mBEEF gives Pt$_{\mathrm{Au}}$ (site 2 of 4) in intermetallic Au$_{4}$AgCu$_{2}$Sn$_{5}$ [P3m1] (1 in every 12 substituted) (remark: doubtful: it includes the strain energy of another functional's geometry) a substitutional energy of -0.78 eV.

DFT (PBEsol) gives cesium barium thorium sulfide (Cs$_{2}$BaThS$_{4}$) [P2/m] a compression modulus of 36 GPa.